Computed values

Compound, Space group, Functional, net magnetic moment μ [μB/atom]
LiBa4Sb3O12, Im-3m, r2SCAN, 0.00